Computed values

Calculations on orthorhombic ZnSr$_2$S$_3$ in Pnma, no. 62 with DFT (r2SCAN) yield an average volume per atom of 24 Å3/atom.

With DFT (r2SCAN), we obtain for orthorhombic SnInPd$_3$ in Cmcm, no. 63 an average volume per atom of 17 Å3/atom.